Calculated properties

We ran a mean-field microkinetic model on r²SCAN+rVV10//rev-vdW-DF2 (worse than guessing on published processes) on thermal Cu ALD on Cu(111) (Cu(acac)2 + NH₃) (doses: 10 Pa for 2 s then 100 Pa for 10 s, with 5 s purges, acac: acetylacetonate) (remark: this model missed its lab check; the precursor already loosens a ligand as it lands; the model has no sink for the precursor's carbon, so any that stays limits growth; self-limited growth, with solid C favoured) and found that its net Cu loading per cycle at T = 400 °C is 0.85 atoms/nm².